When rhombohedral NaInSe2(10-14) grown on cubic Na2S(111) is calculated with r2SCAN+rVV10 with HSE06 band edges, the hole barrier from NaInSe2 into Na2S is -0.23 eV and the electron barrier from Na2S into NaInSe2 is -2.03 eV.

We ran r2SCAN+rVV10 with HSE06 band edges on orthorhombic MgGeN2(010) grown on cubic AlP(110) and found that its hole barrier from MgGeN2 into AlP is -0.95 eV and its electron barrier from AlP into MgGeN2 is 0.95 eV.

When rhombohedral ZnSnF6(01-12) grown on cubic TlBr(110) is calculated with r2SCAN+rVV10 with HSE06 band edges, the hole barrier from ZnSnF6 into TlBr is -5.11 eV and the electron barrier from TlBr into ZnSnF6 is -0.64 eV.

We ran r2SCAN+rVV10 with HSE06 band edges on hexagonal ZnO(10-10) grown on tetragonal OsAl2(001) and found that its hole barrier from ZnO into OsAl2 is -2.03 eV and its electron barrier from OsAl2 into ZnO is -0.54 eV.